Crystal	Space group	Case	Method	Remark	Substitutional energy [eV]
GeCu₂O₄	C2/c	F at the O position, 1/16 substitution	PBEsol	doubtful: it relaxed to a cell whose proportions differ from the given one's by over 8%	-0.7
MgLa2Al7	P-4m2	Si substituting for Al (site 2 of 5), 1 in 28	r2SCAN+SOC	-	0.5
K₅CuSb₂	R-3m	Ni at the Cu position, 1/4 substitution	r2SCAN	doubtful: the run may have ended in a false, metastable or unconverged electronic or spin state	0.8
Y3PdAg2	P4/mmm	Ni substituting for Pd, 1 in 4	MACE-MPA-0 (machine-learned potential)	-	1.1
YSi₃	I4/mmm	Ru at the Y position (17-fold site), 1/8 substitution	AM05	doubtful: it includes the strain energy of another functional's geometry	2.6
In₆N₂PAs₃	P1	C at the As position (site 2 of 3), 1/6 substitution	PBEsol	-	2.9
Pb₈S₇Se	Cmmm	I at the S position (site 2 of 3), 1/14 substitution	r2SCAN	doubtful	0.9
A15 Mo₃Pt	-	Pd at the Pt position, 1/8 substitution	PET-OMAD-S (machine-learned potential)	-	0.7
1T-SnS₂	-	Ag at the Sn position, 1/9 substitution	PET-OMat-S (machine-learned potential)	doubtful: it includes the strain energy of another functional's geometry	2.7
Nb₅Ge₂Sb	Fmmm	Cd at the Sb position, 1/4 substitution	TM	doubtful: it includes the strain energy of another functional's geometry	1.6
gamma′-TaCo₃	-	Hf at the Co position, 1/24 substitution	r2SCAN+rVV10	-	1.3
Sn₃Ge₂S₅Se₅	P1	Te at the S position (site 2 of 5), 1/10 substitution	rVV10	-	0.7
Cd2SnO4	Pbam	Si substituting for Cd, 1 in 8	LDA	doubtful: it includes the strain energy of another functional's geometry	-0.2
TiPtS₄	P-3m1	Ga at the Pt position, 1/6 substitution	optB88-vdW	doubtful: it includes the strain energy of another functional's geometry	-0.1
ZrSnS4	P21	V substituting for Zr, 1 in 4	HSE06	doubtful: it includes the strain energy of another functional's geometry	2.6
Bi₃InS₆	Cmc2₁	F at the S position (site 1 of 4), 1/24 substitution	SevenNet-l3i5 (machine-learned potential)	-	-2.4
Fe₃Al₂Si	P-3m1	In at the Si position, 1/9 substitution	BEEF-vdW	doubtful: it includes the strain energy of another functional's geometry	2.9
anticotunnite Mg₂Si	-	Sn at the Mg position (12-fold site), 1/16 substitution	r2SCAN	-	1.0
Ti3Si	Pm-3n	Nb substituting for Ti, 1 in 24	PBEsol	-	0.1
MgYAuCu	F-43m	Ni at the Au position, 1/8 substitution	HSE06	-	1.2
NbW₆Mo	P4/mmm	Ta at the Nb position, 1/4 substitution	PBEsol	-	-0.1
chalcopyrite CdGeP₂	I-42d	As at the Ge position, 1/8 substitution	HSE06	doubtful: it includes the strain energy of another functional's geometry	1.7
B₃Si	C2/m	Zn at the B position (site 4 of 4), 1/48 substitution	PBEsol	-	3.5
L12 Pt₃Sn	-	Sc at the Sn position, 1/8 substitution	HSE06	doubtful: it includes the strain energy of another functional's geometry	-2.7
LaCu₄Ga₆	P-6m2	Cd at the Ga position (12-fold site), 1/18 substitution	HSE06	-	0.3
Zr₂AuAl₂	C2/m	Cd at the Au position, 1/6 substitution	HSE06	-	1.4
Mg₄Au₃Cu	R-3m	Pd at the Au position (14-fold site), 1/12 substitution	r2SCAN	-	-0.2
Sr3Lu4O9	R3	Zr substituting for Lu (site 3 of 4), 1 in 8	PBEsol	-	1.0
ZrTi₃V₈	P3m1	Hf at the Ti position (next to 1 Ti, 12 V and 3 Zr), 1/9 substitution	optPBE-vdW	doubtful: it includes the strain energy of another functional's geometry	-0.2
CoNi₅	Cmmm	Au at the Ni position (site 2 of 3), 1/30 substitution	HSE06	doubtful: it includes the strain energy of another functional's geometry	0.9
Ca2MgPd3Sb4	P-4m2	Sc substituting for Ca, 1 in 8	PBEsol	-	0.9
Ba2LaNbO6	C2/m	In substituting for Nb, 1 in 4	SevenNet-l3i5+D3(BJ) (machine-learned potential)	-	7.3